Computed values

| crystal | space group | case | method | remark | result | expt. |
|---|---|---|---|---|---|---|
| monoclinic magnesium silver gallium telluride MgAgGaTe3 | Cm | - | DD-RSH-CAM | - | calculated E_g (direct) 1.283 eV | - |
| chalcopyrite-type CuPN2 | - | ε_biax = -2.4% in the (110) plane | r2SCAN+D3(BJ) | - | calculated E_g (direct) 2.326 eV | - |
| orthorhombic potassium silver antimonide K2AgSb | Cmcm | uniaxial [100] strain of -2.25%, laterally clamped | B3PW91 | - | calculated E_g (direct) 2.373 eV; E_strained − E_unstrained 2.222 meV per atom; σ_uniaxial (tensile > 0) -0.894 GPa | - |
| triclinic InPOS3 | P1 | cell parameters taken from GaPOS3 | LDA | - | calculated E_g (direct) 2.432 eV | - |
| orthorhombic cesium copper sulfide CsCuS | Cmcm | - | PBEsol | - | calculated E_g (direct) 1.535 eV | - |
| Mg2ScAl3O8 | Cm | - | HSE06 | - | calculated E_g (direct) 5.361 eV; direction-averaged hole mass m_h (harmonic mean) 1.498 m0 | - |
| cubic Rb3TeH | Pm-3m | - | SG4 | - | calculated E_g (direct) 2.636 eV | - |
| W2SnMoS8 | P3m1 | - | r2SCAN+rVV10 | doubtful: the gap is so narrow that the bands may be crossed or inverted | calculated E_g (direct) 1.258 eV | - |
| tetragonal Ga3CuP2S2 | P-4m2 | cell parameters taken from CuIn3P2S2 | HSE06 | - | calculated E_g (direct) 0.915 eV | - |
| hexagonal rubidium actinium telluride RbAcTe2 | P6_3/mmc | cell parameters taken from CsAcTe2 | PBEsol | - | calculated E_g (direct) 2.159 eV | - |
| CdN6 | C2 | +1.2% uniaxial strain along [100] | DD-r2SCANH | - | calculated E_g (direct) 4.972 eV | - |
| KAgZn3O4 | Cm | +2.4% biaxial strain in the (010) plane, other dimensions held | HSE06 | - | calculated E_g (direct) 1.608 eV; E_strained − E_unstrained 9.579 meV per atom; average of the two in-plane principal stresses (tension taken as positive) 4.349 GPa | - |
| tetragonal ZnCd2SeTe2 | I-4m2 | +2.4% [001]/[100] shear strain | r2SCAN+D3(BJ)-ATM | - | calculated E_g (direct) 1.096 eV | - |
| CsScS2 | P63/mmc | - | HSE06 | - | calculated E_g (direct) 3.569 eV | - |
| bismuthinite (Bi2S3) | Pnma | -0.8% uniaxial strain along [001] | HSE06+D3(BJ) | - | calculated E_g (direct) 1.884 eV; E_strained − E_unstrained 0.310 meV per atom; σ_uniaxial (tensile > 0) -0.551 GPa | Bi2S3 (Pnma): smallest direct gap 1.7 eV (electrodeposited film) |
| rhombohedral ordered Sc0.625In0.375N | R-3m | - | PBEsol | - | calculated E_g (direct) 1.791 eV | - |